DFT results

a-HfO₂ (6.7 OH/nm²), reaction O-H* + HfCp(NMe2)3 → O-Hf(C5H5)(NMe2)2* + HNMe2 (HfCp(NMe2)3 = (cyclopentadienyl)tris(dimethylamido)hafnium) at a full inhibitor layer of butyltrihydroxysilane (bound by Si(nBu)(OH)3 + OH* → SiC4H11O3* + H2O; 4.2 per nm²), less one molecule per cell,, at a gas pressure of 10 Pa, in a 1.19 nm² simulation cell
functional: transition-state theory on ωB97M-V//r2SCAN+rVV10
remark: not checked against measurements; a lower path may exist; from a constrained structure, not a true saddle; one patch of a glass that a learned potential made; the reference layer relaxed to a lower form; with estimated vibrations
log10 of the surface reaction rate constant relative to the adsorbed state, k in s⁻¹, T = 250 °C: -32.9

amorphous Si3N4 with 4.3 NH2 and 4.3 NH per nm², reaction [C5H7O2]* + HfCp(OMe)3 → OMe* + [C5H7O2]Hf(C5H5)(OMe)2 (HfCp(OMe)3 = (cyclopentadienyl)trimethoxohafnium) at a full inhibitor layer of acetylacetone (enol) (bound by Hacac + NH2* → C5H7O2* + NH3; 3.4 per nm²), less one molecule per cell,, 1.16 nm² cell, gas at 10 Pa
functional: transition-state theory on ωB97M-V//r2SCAN+rVV10
remark: not checked against measurements; an unconfirmed saddle; its edge-sharing tetrahedra may be unusually reactive; one patch of a glass that a learned potential made; the slab has a lower form; with estimated vibrations
log10 of the surface reaction rate constant relative to the adsorbed state, k in s⁻¹, T = 250 °C: -12.5

amorphous SiO2 with 4.1 OH per nm², reaction MoOF4 → MoOF3* + F* (opening one of the surface's Si-O bonds), 1.45 nm² cell, gas at 10 Pa
functional: transition-state theory on optB88-vdW//r2SCAN+rVV10
remark: r2SCAN+rVV10 missed its lab check on sticking probabilities; one patch of a glass that a learned potential made; the slab has a lower form; with estimated vibrations
log10 of the surface reaction rate constant relative to the adsorbed state, k in s⁻¹, T = 250 °C: 5.9

clean (100)-oriented TiN surface, reaction Ru(tmm)(CO)3 → Ru(tmm)(CO)2* + CO* (Ru(tmm)(CO)3 = tricarbonyl(trimethylenemethane)ruthenium) at a full inhibitor layer of hexanethiol (bound by HexSH → C6H13S* + ½ H2; 5.6 per nm²), at a gas pressure of 10 Pa, in a 1.78 nm² simulation cell
functional: transition-state theory on optB88-vdW//r2SCAN+rVV10
remark: not checked against measurements; from a constrained structure, not a true saddle; its electronic state is in doubt; other bonds change too; with estimated vibrations
log10 of the surface reaction rate constant relative to the adsorbed state, k in s⁻¹, T = 250 °C: -58.4

a-Al₂O₃ (7.2 OH/nm²), reaction Hf(OiPr)4 → Hf(OiPr)3* + OiPr* (Hf(OiPr)4 = tetraisopropoxohafnium), at a gas pressure of 10 Pa, in a 2.22 nm² simulation cell
functional: transition-state theory on optB88-vdW//r2SCAN+rVV10
remark: r2SCAN+rVV10 missed its lab check on sticking probabilities; a higher saddle may lie on the way; an unconfirmed saddle; includes a surface proton's move; one patch of a glass that a learned potential made; other bonds change too; the saddle may be that of another motion; the slab has a lower form; with estimated vibrations
log10 of the surface reaction rate constant relative to the adsorbed state, k in s⁻¹, T = 250 °C: 11.3

a-TiO₂ (4.1 OH/nm²), reaction O-H* + Ru(PhEt)(Et-chd) → O-Ru(Et-chd)(PhEt·H)* (Ru(PhEt)(Et-chd) = (1-ethyl-1,4-cyclohexadiene)(ethylbenzene)ruthenium), at a gas pressure of 10 Pa, in a 1.46 nm² simulation cell
functional: transition-state theory on rev-vdW-DF2//r2SCAN+rVV10
remark: this method missed its lab check on sticking probabilities; a higher saddle may lie on the way; a lower path may exist; crowded by its periodic images; one patch of a glass that a learned potential made; the saddle covers only part of the step; with estimated vibrations
log10 of the surface reaction rate constant relative to the adsorbed state, k in s⁻¹, T = 250 °C: -0.1

Mo(110) (clean surface), reaction HexSH → C6H13* + S* + H* (in which further bonds part too; HexSH = hexanethiol), at a gas pressure of 10 Pa, in a 1.12 nm² simulation cell
functional: transition-state theory on rev-vdW-DF2//r2SCAN+rVV10
remark: this method missed its lab check on sticking probabilities; crowded by its periodic images; with estimated vibrations
log10 of the surface reaction rate constant relative to the adsorbed state, k in s⁻¹, T = 250 °C: 5.4

Ru(0001) (clean surface), reaction Hf(NMe2)4 → Hf(NMe2)3* + NMe2* (Hf(NMe2)4 = tetrakis(dimethylamido)hafnium) at a full inhibitor layer of acetylacetone (enol) (bound by Hacac → C5H7O2* + ½ H2; 2.5 per nm²), at a gas pressure of 10 Pa, in a 1.57 nm² simulation cell
functional: transition-state theory on optB88-vdW//r2SCAN+rVV10
remark: not checked against measurements; from a constrained structure, not a true saddle; the inhibitors move aside, over an unknown barrier; with estimated vibrations
log10 of the surface reaction rate constant relative to the adsorbed state, k in s⁻¹, T = 250 °C: -5.8

W(110) (clean surface), reaction [C4H7O]* + Hf(OtBu)4 → OtBu* + [C4H7O]Hf(OtBu)3* (Hf(OtBu)4 = tetrakis(tert-butoxo)hafnium) at a full inhibitor layer of butanal (bound by butanal → C4H7O* + ½ H2; 4.0 per nm²), at a gas pressure of 10 Pa, in a 1.48 nm² simulation cell
functional: transition-state theory on rev-vdW-DF2//r2SCAN+rVV10
remark: not checked against measurements; from a constrained structure, not a true saddle; with estimated vibrations
log10 of the surface reaction rate constant relative to the adsorbed state, k in s⁻¹, T = 250 °C: -36.5

W native oxide, modeled as a-WO₃ with 4.1 OH/nm², reaction RuCpEt(CO)2 → Ru(C5H5)Et(CO)* + CO (RuCpEt(CO)2 = dicarbonyl(cyclopentadienyl)(ethyl)ruthenium), at a gas pressure of 10 Pa, in a 1.46 nm² simulation cell
functional: transition-state theory on rev-vdW-DF2//r2SCAN+rVV10
remark: this method missed its lab check on sticking probabilities; may be too low, as electrons probably enter the slab's coarsely sampled conduction band; one patch of a glass that a learned potential made; with estimated vibrations
log10 of the surface reaction rate constant relative to the adsorbed state, k in s⁻¹, T = 250 °C: -4.6

hydroxylated m-ZrO₂(1̄11) with 4.5 bridging OH/nm², reaction O-[C5H13O2Si]* + MoO2Cl2 → O-MoO2Cl* + [C5H13O2Si]Cl* at a full inhibitor layer of trimethoxy(propyl)silane (bound by Si(nPr)(OMe)3 + H* → SiC5H13O2* + CH4O; 2.3 per nm²), less one molecule per cell,, at a gas pressure of 10 Pa, in a 1.33 nm² simulation cell
functional: transition-state theory on optB88-vdW//r2SCAN+rVV10
remark: not checked against measurements; with estimated vibrations
log10 of the surface reaction rate constant relative to the adsorbed state, k in s⁻¹, T = 400 °C: -2.5